Computed values

PBEsol gives SbInO3 [Pnma] a bulk modulus of 124 GPa.